IGZO (InGaZnO4) (space group P2/m), point defect O_i, cation-ordered structure, total magnetic moment 0 μB for q = +2 and 1 μB for q = +1
functional: DFT (r2SCAN)
remark: one charge would lose its carrier to a band; one vibration describes it poorly; from an extrapolated curve; such barriers missed their lab check, and real ones can be far lower
classical capture barrier from the configuration-coordinate curves (hole capture at charge +1): 1.11 eV

α-quartz SiO2 (space group P3221), interstitial Ir, net spin 0 μB at charge -1 and 1 μB at charge -2, in a metastable form at charge -2
functional: HISS
remark: one vibration describes it poorly; such barriers missed their lab check, and real ones can be far lower
classical capture barrier from the configuration-coordinate curves (electron capture at charge -1): 0.82 eV

silicon (Si), (Sn_Si + Si_i) complex, total magnetization (μB): 1 for q = +1, 0 for q = 0, metastable minimum for q = +1
functional: HISS
remark: one charge is never the lowest (negative U); it has rearranged away from the named sites; the pair isn't bound at some charges; one vibration describes it poorly; from an extrapolated curve; such barriers missed their lab check, and real ones can be far lower
classical capture barrier from the configuration-coordinate curves (hole capture at charge 0): 0.43 eV

hexagonal lanthanum(III) oxide, point defect Zn_La, M_tot = 1 μ_B at q = 0, M_tot = 0 μ_B at q = -1
functional: HISS
remark: the same atoms are lower as another defect; such barriers missed their lab check, and real ones can be far lower
classical capture barrier from the configuration-coordinate curves (electron capture at charge 0): 2.41 eV
Marcus capture barrier (electron capture at charge 0): 2.37 eV

β-Ga2O3 (space group C2/m), Cr on Ga's site, on the Ga site with 4 O neighbours at a mean 1.84 Å, net spin 0 μB at charge +3 and 1 μB at charge +2
functional: HISS
remark: the host also self-traps holes; such barriers missed their lab check, and real ones can be far lower
classical capture barrier from the configuration-coordinate curves (hole capture at charge +2): 0.11 eV
Marcus capture barrier (hole capture at charge +2): 0.11 eV

β-silicon nitride, point defect O_i, total magnetization (μB): 1 for q = +1, 0 for q = 0, metastable minimum for q = 0
functional: DFT (r2SCAN)
remark: from an extrapolated curve; such barriers missed their lab check, and real ones can be far lower
classical capture barrier from the configuration-coordinate curves (hole capture at charge 0): 0.09 eV
Marcus capture barrier (hole capture at charge 0): 0.10 eV

m-hafnium dioxide, point defect Co_i, M_tot = 1 μ_B at q = +2, M_tot = 2 μ_B at q = +1
functional: DFT (r2SCAN)
remark: a lower electronic state was found; from an extrapolated curve; such barriers missed their lab check, and real ones can be far lower
classical capture barrier from the configuration-coordinate curves (electron capture at charge +2): 0.29 eV

baddeleyite (zirconium oxide), point defect Os_Zr, M_tot = 3 μ_B at q = +1, M_tot = 2 μ_B at q = 0
functional: HISS
remark: from an extrapolated curve; such barriers missed their lab check, and real ones can be far lower
classical capture barrier from the configuration-coordinate curves (electron capture at charge +1): 1.32 eV